Computed values

Task: estimate the DFT-r2SCAN result for ordered Mg0.25Hg0.5Zn0.25S [R3m].
Answer: harmonic average of the effective mass of holes over crystal directions 0.312 mₑ

Task: estimate the GW (G0W0@HSE06) result for HfSn2PtS8 [P3m1] (biaxial ε∥ = +1.2%, (0001) plane).
Answer: strong-absorption edge at α = 10 × 10⁴ cm⁻¹ 2.529 eV, reflectance at 589 nm 28.35 %, index of refraction n for 589 nm light 3.278, extinction coefficient κ (λ = 589 nm) 0.003, index of refraction n for 193 nm light 2.786 and extinction coefficient κ (λ = 193 nm) 1.828

Task: estimate the DFT-PBEsol result for Nb3Au [Pm-3n] (biaxial ε∥ = -1.2%, (001) plane).
Answer: density of states within about 0.2 eV of the Fermi energy 1.420 states/eV per atom, strain energy 6.505 meV atom⁻¹ and mean in-plane stress (negative in compression) -5.194 GPa

Q: What does HSE03 give for Hf3Cr2In3 [Immm] (remark: not the ground state)?
A: The density of states within about 0.2 eV of the Fermi energy is 0.597 states/eV per atom, the spin polarization ratio near the Fermi energy is -10.57 % and the largest atomic spin magnetic moment is 3.673 μ_B.